{"compound": "bare W(110)", "system": "reaction HfCp(OMe)3 → Hf(C5H5)(OMe)2* + OMe* (HfCp(OMe)3 = (cyclopentadienyl)trimethoxohafnium) at a full inhibitor layer of butanethiol (bound by BuSH → C4H9S* + ½ H2; 6.1 per nm²), less one molecule per cell,, 1.48 nm² cell, gas at 10 Pa", "method": "transition-state theory on optB88-vdW//r2SCAN+rVV10", "remark": "not checked against measurements; from a constrained structure, not a true saddle; the final products' energy is unknown; the inhibitors move aside, over an unknown barrier; the reference layer relaxed to a lower form; with estimated vibrations", "log10 of net reaction events per site per second at 150 °C, disregarding competing reactions": -45.9, "log10 of net reaction events per site per second at 250 °C, disregarding competing reactions": -38.3, "log10 of net reaction events per site per second at 350 °C, disregarding competing reactions": -33.2}
{"compound": "bare NiAl(110)", "system": "reaction [C4H9S]* + MoCl5 → Cl* + [C4H9S]MoCl4 at a full inhibitor layer of butanethiol (bound by BuSH → C4H9S* + ½ H2; 6.5 per nm²), less one molecule per cell,, 0.92 nm² cell", "method": "r2SCAN+rVV10", "remark": "not checked against measurements; the reference layer relaxed to a lower form", "reaction energy from the separated reactants to the separated products [eV]": -0.38}
{"compound": "methylated amorphous SiO2 (a model of SiOCH), with 2.8 Si-CH3 and 1.4 OH per nm²", "system": "reaction [C2H3O2]* + Ru(C6H6)(chd) → [C2H3O2]Ru(C6H6)* + chd (Ru(C6H6)(chd) = (benzene)(1,3-cyclohexadiene)ruthenium) at a full inhibitor layer of acetic acid (bound by AcOH + OH* → C2H3O2* + H2O; 0.7 per nm²), 1.45 nm² cell, gas at 10 Pa", "method": "transition-state theory on ωB97M-V//r2SCAN+rVV10", "remark": "not checked against measurements; from a constrained structure, not a true saddle; one patch of a glass that a learned potential made; the products lie above the transition state; the separated products may be too high; the slab may have a lower form; with estimated vibrations", "log10 of net reaction events per site per second at 150 °C, disregarding competing reactions": -35.6, "log10 of net reaction events per site per second at 250 °C, disregarding competing reactions": -28.8}
{"compound": "bare TiN(100)", "system": "reaction Hf(OtBu)4 → Hf(OtBu)3* + OtBu* (Hf(OtBu)4 = tetrakis(tert-butoxo)hafnium), 1.78 nm² cell", "method": "r2SCAN+rVV10", "remark": "crowded by its periodic images", "d_TS(Hf–O) of the bond cleaved in the reaction [Å]": 3.47, "lower limit of the transition-state imaginary frequency [cm⁻¹]": 102, "zero-point vibrational energy (ZPVE) correction to the transition-state energy vs separated reactants [eV]": 0.03}
{"compound": "clean Cu(111) surface", "system": "reaction [C4H9S]* + CoCp(CO)2 → [C4H9S]Co(C5H5)(CO)* + CO (CoCp(CO)2 = dicarbonyl(cyclopentadienyl)cobalt) at a full inhibitor layer of butanethiol (bound by BuSH → C4H9S* + ½ H2; 6.1 per nm²), less one molecule per cell,, slab cell with a surface area of 1.48 nm²", "method": "r2SCAN+rVV10", "d(Co–S) of the reacting pair at the TS [Å]": 2.23, "d(Co–C) of the reacting pair at the TS [Å]": 2.97}
{"compound": "bare C54-TiSi2(001)", "system": "MoCl5 adsorbed on a full inhibitor layer of 3-hexyne (bound by hexyne → C6H9* + H*; 2.6 per nm²), less one molecule per cell,, 1.57 nm² cell, gas at 10 Pa", "method": "transition-state theory on r2SCAN+rVV10", "remark": "not checked against measurements; the slab has a lower form; with estimated vibrations", "log10(θ) at adsorption-desorption equilibrium for the intact molecule, 400 °C, reactions ignored": 0.0}
{"compound": "OH-terminated amorphous Al2O3 (7.2 OH nm⁻²)", "system": "reaction O-[C4H11Si]* + MoO2Cl2 → O-MoOCl2(O[C4H11Si])* at a full inhibitor layer of butylsilane (bound by SiH3(nBu) + H* → SiC4H11* + H2; 2.7 per nm²), slab cell with a surface area of 1.11 nm²", "method": "HSE06-D3(BJ)//r2SCAN+rVV10", "remark": "not checked against measurements; from a constrained structure, not a true saddle; one patch of a glass that a learned potential made; the slab has a lower form", "apparent barrier (transition state vs. separated reactants) [eV]": -0.09, "transition-state energy relative to the adsorbed state [eV]": 0.82}
{"compound": "hydroxylated monoclinic ZrO2(-111), with 4.5 bridging OH per nm², carrying the product of O-H* + Ru(PhEt)(Et-chd) → O-Ru(PhEt)(Et-chd·H)*", "system": "reaction Ru(PhEt)(Et-chd·H)* + H2 → RuH(PhEt)* + Et-chd·H2, slab cell with a surface area of 1.33 nm²", "method": "rev-vdW-DF2//r2SCAN+rVV10", "remark": "not checked against measurements; a lower path may exist; its electronic state is in doubt; the saddle may be that of another motion", "transition-state energy relative to the adsorbed state [eV]": 1.54, "apparent barrier (transition state vs. separated reactants) [eV]": 1.35}
{"compound": "OH-covered wurtzite CoO(0001) (5.7 bridging OH/nm²) as a model for the native oxide on Co", "system": "reaction MoCl5 → MoCl4* + Cl* at a full inhibitor layer of 3-hexyne (bound by hexyne + H* → C6H11*; 2.8 per nm²), slab cell with a surface area of 1.40 nm²", "method": "optB88-vdW//r2SCAN+rVV10", "remark": "not checked against measurements; its electronic state is in doubt; this method nearly closes the oxide's gap", "ΔE, separated reactants → adsorbed products [eV]": -0.77}
{"compound": "bare Ru(0001)", "system": "reaction Hf(NMe2)4 → C8H23HfN4* + H* (by C-H scission; Hf(NMe2)4 = tetrakis(dimethylamido)hafnium) at a full inhibitor layer of butylsilane (bound by SiH3(nBu) → SiC4H10* + H2; 6.3 per nm²), 1.57 nm² cell, gas at 10 Pa", "method": "transition-state theory on rev-vdW-DF2//r2SCAN+rVV10", "remark": "not checked against measurements; a surface atom is drawn up, over an unknown barrier; from a constrained structure, not a true saddle; the inhibitors move aside, over an unknown barrier; the reference layer relaxed to a lower form; with estimated vibrations", "decadic logarithm of the rate coefficient in s⁻¹ for reaction out of the adsorbed state at 250 °C": -61.6}
{"compound": "monoclinic HfO2(001) after amination to coverages of 3.8 nm⁻² bridging NH2 and 3.8 nm⁻² bridging OH", "system": "reaction O-H* + Hf(NMe2)4 → O-Hf(NMe2)3* + HNMe2 (Hf(NMe2)4 = tetrakis(dimethylamido)hafnium), slab cell with a surface area of 1.06 nm²", "method": "rev-vdW-DF2//r2SCAN+rVV10", "remark": "r2SCAN+rVV10 missed its lab check on barriers; a lower path may exist; crowded by its periodic images; the slab has a lower form", "transition-state energy relative to the adsorbed state [eV]": 0.20, "apparent barrier (transition state vs. separated reactants) [eV]": -0.77}
{"compound": "clean Mo(110) surface", "system": "reaction C4H11OSi* → CH3* + C3H8OSi* at a full inhibitor layer of methoxytrimethylsilane (bound by SiMe3(OMe) → SiC4H11O* + ½ H2; 2.6 per nm²), slab cell with a surface area of 1.54 nm²", "method": "transition-state theory on rev-vdW-DF2//r2SCAN+rVV10", "remark": "r2SCAN+rVV10 missed its lab check on layers' densities and losses; a higher saddle may lie on the way; other bonds change too; with estimated vibrations", "forward Arrhenius activation energy at 250 °C [eV]": 0.66, "log10(k_f/s⁻¹) at 250 °C": 6.6, "log10 of the forward turnover frequency in s⁻¹ at 250 °C, neglecting the reverse reaction": 6.6}
{"compound": "bare cubic TaN(100), distorted", "system": "reaction HfCpCl3 → C5H4Cl3Hf* + H* (by C-H scission, with the H going to the surface's N; HfCpCl3 = trichloro(cyclopentadienyl)hafnium), lateral cell area 1.54 nm², under 10 Pa of gas", "method": "transition-state theory on optB88-vdW//r2SCAN+rVV10", "remark": "r2SCAN+rVV10 missed its lab check on sticking probabilities; a structure isn't fully relaxed; its electronic state is in doubt; the ideal slab's distortion is peculiar to this cell; the product can fall back, so it assumes a further step that takes 1 s; with estimated vibrations", "log10 of net reaction events per site per second at 150 °C, disregarding competing reactions": -7.4, "log10 of net reaction events per site per second at 250 °C, disregarding competing reactions": -5.8, "log10 of net reaction events per site per second at 350 °C, disregarding competing reactions": -4.8, "log10 of net reaction events per site per second at 450 °C, disregarding competing reactions": -4.0}
{"compound": "Si0.5Ge0.5(100) with OH on each dimer's Si and H on its Ge, on alternate sides of the row", "system": "reaction MoCl5 → MoCl4* + Cl* (opening one of the surface's Si-Ge bonds), slab cell with a surface area of 1.22 nm²", "method": "r2SCAN+rVV10", "remark": "this method missed its lab check on barriers; one random arrangement of the alloy", "transition-state energy relative to the adsorbed state [eV]": 1.06, "apparent barrier (transition state vs. separated reactants) [eV]": -0.60}
{"compound": "clean Cu(100) compared with amorphous SiO2 with an OH density of 4.1 nm⁻²", "system": "initial uptake of (cyclopentadienyl)tris(dimethylamido)hafnium with no inhibitor, P_prec = 10 Pa", "method": "transition-state theory on rev-vdW-DF2//r2SCAN+rVV10 (no better than guessing on published processes)", "remark": "this method missed its lab check on sticking probabilities; first steps on ideal surfaces, not a film's selectivity; one patch of a glass that a learned potential made; the slab has a lower form; this approach missed its lab check on selectivity; uptake on Cu(100) may be too high", "log10[uptake rate on Cu(100) / uptake rate on SiO2] at 150 °C": -4.6, "log10[uptake rate on Cu(100) / uptake rate on SiO2] at 250 °C": -5.8}
{"compound": "a-Si3N4 with 4.3 NH2/nm² and 4.3 NH/nm²", "system": "reaction Mo(CO)6 → Mo(CO)5* + CO at a full inhibitor layer of octylphosphonic acid (bound by OctPO3H2 + NH2* → PC8H18O3* + NH3; 4.3 per nm²), less one molecule per cell,, lateral cell area 1.16 nm², under 10 Pa of gas", "method": "transition-state theory on r2SCAN+rVV10", "remark": "not checked against measurements; a structure isn't fully relaxed; from a constrained structure, not a true saddle; its edge-sharing tetrahedra may be unusually reactive; one patch of a glass that a learned potential made; the final products' energy is unknown; the reference layer relaxed to a lower form; the slab has a lower form; with estimated vibrations", "log10 of net reaction events per site per second at 150 °C, disregarding competing reactions": -63.4, "log10 of net reaction events per site per second at 250 °C, disregarding competing reactions": -51.4, "log10 of net reaction events per site per second at 350 °C, disregarding competing reactions": -43.1}
{"compound": "hydroxylated (0001) surface of wurtzite ZnO with 5.6 bridging OH groups per nm²", "system": "reaction O-[C3H9Si]* + HfCl4 → O-HfCl3* + [C3H9Si]Cl at a full inhibitor layer of (dimethylamino)trimethylsilane (bound by SiMe3(NMe2) + H* → SiC3H9* + C2H7N; 2.8 per nm²), less one molecule per cell,, lateral cell area 1.44 nm², under 10 Pa of gas", "method": "transition-state theory on optB88-vdW//r2SCAN+rVV10", "remark": "not checked against measurements; an unconfirmed saddle; other bonds change too; the polar slab has an unscreened field; with estimated vibrations", "log10 of net reaction events per site per second at 150 °C, disregarding competing reactions": -16.0, "log10 of net reaction events per site per second at 250 °C, disregarding competing reactions": -10.4, "log10 of net reaction events per site per second at 350 °C, disregarding competing reactions": -6.7}
{"compound": "amorphous Ta2O5 with 4.7 OH per nm², carrying the product of O-H* + Mo(NMe2)4 → O-Mo(NMe2)3* + HNMe2 (with further changes of bonds)", "system": "reaction Mo(NMe2)2(NMe2·H)* + H2 → MoH(NMe2)(NMe2·H)* + HNMe2, slab cell with a surface area of 1.27 nm²", "method": "rev-vdW-DF2//r2SCAN+rVV10", "remark": "not checked against measurements; one patch of a glass that a learned potential made; the precursor's own reaction is doubtful; the slab has a lower form", "transition-state energy relative to the adsorbed state [eV]": 1.01, "apparent barrier (transition state vs. separated reactants) [eV]": 0.87, "ΔE, separated reactants → adsorbed products [eV]": 0.06, "reaction energy from the separated reactants to the separated products [eV]": 0.72, "reaction energy for desorption of the gaseous product [eV]": 0.66}
{"compound": "Si(100)-(2×1), with one H on each dimer atom, carrying the product of Mo(PhEt)2 → Mo(PhEt)* + PhEt (with further changes of bonds)", "system": "reaction MoH2(PhEt)* + H2 → MoH3(PhEt·H)*, 1.18 nm² cell", "method": "r2SCAN+rVV10", "remark": "not checked against measurements; the precursor's own reaction is doubtful", "ΔE, separated reactants → adsorbed products [eV]": 0.38}